| Formula | Space group | Theory | Result |
|---|---|---|---|
| ScSeS | P-1 | r2SCAN | static relative permittivity 19.4 |
| AlMn2O6 | Cmmm | r2SCAN | cell volume per atom 9.1 A^3/atom |